Calculated properties

free-standing ($\bar{1}$11) slab of monoclinic (P21/c) ZrO$_2$ with 5 cation layers, 6 H$_2$O adsorbed on each surface per 44 Å² cell by one-shot HSE06 on r2SCAN+rVV10 orbitals and geometries (remark: not checked against measurements; some molecules are loosely bound and turn easily; sensitive to the arrangement of H) → change in ionisation energy from the bare film (from the bulk band edge, mean of both faces) -1.53 eV